Calculated properties

Task: estimate the r2SCAN+SOC result for the V_Pd^× defect (site 3 of 4) in Pd3Bi in Pmma (supercell of 32 atoms).
Answer: near-Fermi-level density of states (DOS, window half-width ≈ 0.4 eV) 0.518 states/eV per atom

Task: estimate the r²SCAN result for the Hf_Ru defect in L12 NbRu3 in Pm-3m (1/24 substitution).
Answer: near-Fermi-level density of states (DOS, window half-width ≈ 0.4 eV) 1.019 states/eV per atom

Q: What does TM give for the Sn_In defect in Y6RuIn2 in P31m (1/6 substitution)?
A: The near-Fermi-level density of states (DOS, window half-width ≈ 0.4 eV) is 1.078 states/eV per atom.

Q: What does TM give for the Sn_Bi defect in NiPtBi2O8 in P2/m (1/4 substitution)?
A: The near-Fermi-level density of states (DOS, window half-width ≈ 0.4 eV) is 0.301 states/eV per atom, the electron spin polarization in an energy window around EF is 13.89 %, the total spin moment ms of the cell is 3.085 Bohr magnetons and the maximum atom-resolved spin moment is 1.200 Bohr magnetons.

Task: estimate the rVV10 result for the V_S^× defect (site 3 of 5) in ordered SnS1.25Te0.75 in P3m1 (supercell of 36 atoms).
Answer: near-Fermi-level density of states (DOS, window half-width ≈ 0.4 eV) 0.551 states/eV per atom

Task: estimate the r2SCAN+SOC result for the V_Au^× defect (4-fold site) in Ba2Au3Ga4Ge in P-4m2 (supercell of 30 atoms).
Answer: near-Fermi-level density of states (DOS, window half-width ≈ 0.4 eV) 0.442 states/eV per atom

Task: estimate the GGA-PBEsol result for the Cd_In defect (site 2 of 3) in Ni6AuIn4Bi in P-6m2 (1/12 substitution).
Answer: near-Fermi-level density of states (DOS, window half-width ≈ 0.4 eV) 0.588 states/eV per atom

Task: estimate the r2SCAN+rVV10 result for the Ga_Co^× defect in Zr4CoGa in P4/mcc (supercell of 24 atoms).
Answer: near-Fermi-level density of states (DOS, window half-width ≈ 0.4 eV) 1.137 states/eV per atom